Task: estimate the a calculation of effective masses (r2SCAN on HSE06's structure, without spin-orbit coupling) result for InGaO<sub>3</sub> (space group Pna2<sub>1</sub>, #33).
Answer: mean hole effective mass m<sub>h</sub>* 19.46 m0, electron effective mass for density of states calculations 0.23 m0, electron effective mass in the lightest direction 0.23 m0, m*<sub>e</sub> along the heaviest axis 0.24 m0, energy separation to the next conduction band at the CBM 2.73 eV and hole density-of-states effective mass 18.67 m0

Q: What does r2SCAN+rVV10, averaged at 300 K give for LiMnAs (space group P4/nmm, #129)?
A: The mean hole effective mass m<sub>h</sub>* is 0.83 m0.

Q: What does r2SCAN+rVV10, averaged at 300 K give for NiCr<sub>2</sub>S<sub>4</sub> (space group C2/m, #12)?
A: The mean hole effective mass m<sub>h</sub>* is 0.67 m0.

Task: estimate the r2SCAN, averaged at 300 K result for NaLiZn<sub>2</sub>Sb<sub>2</sub> (space group I-42d, #122).
Answer: mean hole effective mass m<sub>h</sub>* 0.28 m0

Task: estimate the r2SCAN+rVV10, averaged at 300 K result for Li<sub>2</sub>HfI<sub>6</sub> (space group R-3, #148).
Answer: mean hole effective mass m<sub>h</sub>* 1.13 m0

Q: What does r2SCAN, averaged at 300 K give for AuReO4 (space group C2/c)?
A: The mean hole effective mass m<sub>h</sub>* is 2.98 m0.

Task: estimate the r2SCAN+rVV10, averaged at 300 K result for Rb<sub>2</sub>PdPt<sub>2</sub>Te<sub>4</sub> (space group Fmmm, #69).
Answer: mean hole effective mass m<sub>h</sub>* 0.57 m0

Experiment gives CdIn2Se4 (phase not stated) an electron mass of 0.15 m_e (approximate, nearly independent of composition across the CdIn2Se4-CdIn2Te4 alloys, thermoelectric power).
Q: What does a calculation of effective masses (r2SCAN on HSE06+D3's structure, without spin-orbit coupling) give for CdIn<sub>2</sub>Se<sub>4</sub> (space group R-3m, #166)?
A: The mean hole effective mass m<sub>h</sub>* is 0.93 m0, the electron effective mass for density of states calculations is 0.12 m0, the electron effective mass in the lightest direction is 0.11 m0, the m*<sub>e</sub> along the heaviest axis is 0.15 m0, the energy separation to the next conduction band at the CBM is 1.45 eV and the hole density-of-states effective mass is 7.17 m0.

Q: What does r2SCAN, averaged at 300 K give for LaCuTeS (space group P2<sub>1</sub>/c, #14)?
A: The mean hole effective mass m<sub>h</sub>* is 0.64 m0.

Task: estimate the PBE, averaged at 300 K result for Li<sub>2</sub>YBiS<sub>4</sub> (space group R-3m, #166).
Answer: mean hole effective mass m<sub>h</sub>* 1.236 m0

Task: estimate the r2SCAN+D4, averaged at 300 K result for VTe<sub>4</sub>I (space group P-1, #2).
Answer: mean hole effective mass m<sub>h</sub>* 0.83 m0

Q: What does r2SCAN+rVV10, averaged at 300 K give for ilmenite-type NiMnO<sub>3</sub> (space group R-3, #148)?
A: The mean hole effective mass m<sub>h</sub>* is 7.03 m0.

Task: estimate the r2SCAN+rVV10, averaged at 300 K result for AgCrTe<sub>2</sub> (space group R3m, #160).
Answer: mean hole effective mass m<sub>h</sub>* 0.52 m0

Task: estimate the r2SCAN+rVV10, averaged at 300 K result for TlGaS<sub>3</sub> (space group Cmc2<sub>1</sub>, #36).
Answer: mean hole effective mass m<sub>h</sub>* 1.15 m0

Q: What does r2SCAN+rVV10, averaged at 300 K give for PbSb<sub>2</sub>S<sub>4</sub> (space group R-3m, #166)?
A: The mean hole effective mass m<sub>h</sub>* is 0.75 m0.

Q: What does r2SCAN, averaged at 300 K give for LiSrAs (space group Pnma, #62)?
A: The mean hole effective mass m<sub>h</sub>* is 0.50 m0.